DFT results

Formula, Symmetry, System, Theory, Remark, Electron work function [eV]
Ti2Se3(010) surface, P21/m, 3.5 Å film, GGA-PBEsol, -, 4.81
TaPd5Al4(101) surface, P4/mmm, 5.8 Å film, GGA-PBEsol, -, 4.29
Y3PSe2, P-3m1, "(10-10) surface, 13.8 Å film", rev-vdW-DF2, -, 3.63
TaRu, -, "thin film exposing the (010) face, about 10 Å thick", HSE12s, -, 3.86
PtPdSe4, C2/m, "two-dimensional crystal, 2 layers", OFR2, -, 4.95
Y3CoTe(110) surface, P21/m, 3.5 Å film, DFT-LDA, -, 2.98
MnPt7Si2(100) surface, I4/mmm, 3.9 Å film, r²SCAN, not the ground state, 5.12
La2NiCuO6(11-20) surface, R-3, 5.4 Å film, r²SCAN, -, 5.89
Mn2Fe5(001) surface, P-1, 12.3 Å film, HSE12s, -, 3.72
Hf2Nb2CN2(100) surface, Imm2, 11.0 Å film, HSE03, -, 2.97
NbRhAl2, P4/mmm, "(110) surface, 6.2 Å film", r2SCAN+D3(BJ)-ATM, -, 4.43
ZrSnS2Te2, Pm, "two-dimensional crystal, 3 layers", r2SCAN+D3(BJ), doubtful, 5.61
MgPSe3, -, "Si substitutional on P in a sheet, 7.14% Si", r²SCAN, -, 6.38
RuIr5(100) surface, Cmmm, 5.7 Å film, HSE, -, 5.30
ScNiAl4(110) surface, P21/m, 3.8 Å film, HSE, -, 4.20
YbPb3, -, "(111) film, about 8 Å thick, with Pd for the outermost Pb", DFT-LDA, -, 3.85
PdAuAl4, -, "thin film exposing the (101) face, about 14 Å thick ({111} on the underlying cubic axes), with Ga for the outermost Al", HISS, -, 4.53
Ba2InO4, I4/mmm, "(001) surface, 19.8 Å film", SG4, -, 3.93
MgSn5(10-10) surface, P-62m, 14.8 Å film, BEEF-vdW, -, 4.29
Pd2AgSn(110) surface, Fm-3m, 6.8 Å film, rev-vdW-DF2, -, 4.88
BaCo2B2(101) surface, I4/mmm, 13.7 Å film, HSE12, -, 3.61
Sr6N2OF3(010) surface, C2/m, 5.6 Å film, MS1, -, 2.31
Y5N(11-20) surface, R-3m, 3.5 Å film, v2-sregTM, -, 2.98
Y5SnSe4(100) surface, I4/m, 4.6 Å film, HISS, doubtful, 2.82
Co3Sn4(0001) surface, R-3m, 8.8 Å film, optPBE-vdW, -, 4.21
BaSrRu2O6(100) surface, I-42m, 5.6 Å film, GGA-PBEsol, doubtful, 4.09
Hf2ZrNi, P4/mmm, "(110) surface, 6.7 Å film", r2SCAN+rVV10, -, 3.95
Tl2WBr6(101) surface, I4/m, 5.9 Å film, r²SCAN, -, 4.67
NiBi2, Pa-3, "(110) surface, 9.2 Å film", GGA-PBEsol, -, 4.08
YPt3As(100) surface, I4mm, 8.0 Å film, DFT-LDA, -, 4.05
Ba2Sr2Zn, -, "(001) film, about 13 Å thick (on the ordered crystal's own axes), with Eu for the outermost Sr", HSE, -, 2.51
SrZrPt2(110) surface, P4/mmm, 12.0 Å film, r2SCAN+SOC, -, 2.96